Compound & Symmetry & Case & Functional & Result \\
\hline
ThPtGa & P-62m, No. 189 & - & PBEsol+SOC & ρ (I ∥ a) at 300 K 50 micro-ohm cm; electrical resistivity along the c axis at 300 K 28 micro-ohm cm \\
BaCa2Sb2 & P-3m1 & holes & HSE06+SOC & highest power factor normalised by the relaxation time at 300 K with a Seebeck coefficient of magnitude no less than 100 microvolts per K 4.5 ×10¹⁰ W/(m K² s) \\